1. monoclinic K4Ti2(O2)2F8·H2O (C2/c, No. 15): r2SCAN mean Bader basin volume (K) 19.3 Å³, mean Bader basin volume (Ti) 6.6 Å³, mean Bader basin volume (O) 15.8 Å³, mean Bader basin volume (H) 2.0 Å³, mean Bader basin volume (F) 15.2 Å³
2. tetragonal FeMo4B3 (I4/mcm, No. 140): r2SCAN mean Bader basin volume (Mo) 13.1 Å³, mean Bader basin volume (Fe) 9.7 Å³, mean Bader basin volume (B) 9.0 Å³
3. orthorhombic AgNbO7Se2 (Cmcm, No. 63): r²SCAN+rVV10 mean Bader basin volume (Ag) 19.8 Å³, mean Bader basin volume (Nb) 8.9 Å³, mean Bader basin volume (Se) 13.2 Å³, mean Bader basin volume (O) 13.7 Å³
4. monoclinic Cd(H2PO4)2·2H2O (P2_1/c, No. 14): r²SCAN+rVV10 mean Bader basin volume (Cd) 14.5 Å³, mean Bader basin volume (H) 1.4 Å³, mean Bader basin volume (P) 2.9 Å³, mean Bader basin volume (O) 16.7 Å³
5. tetragonal Pd12Zr3Mg (P4/mmm, No. 123): r2SCAN mean Bader basin volume (Mg) 5.6 Å³, mean Bader basin volume (Zr) 12.4 Å³, mean Bader basin volume (Pd) 17.5 Å³
6. C10H18AuClCuN4O4 (C2221): r²SCAN+rVV10 mean Bader basin volume (Cl) 5.4 Å³
7. tetragonal BeTa2 (I4/mcm, No. 140): r2SCAN mean Bader basin volume (Ta) 17.5 Å³, mean Bader basin volume (Be) 9.2 Å³
8. orthorhombic AlPd9La2 (Cmmm, No. 65): r2SCAN mean Bader basin volume (La) 20.9 Å³, mean Bader basin volume (Pd) 18.9 Å³, mean Bader basin volume (Al) 8.4 Å³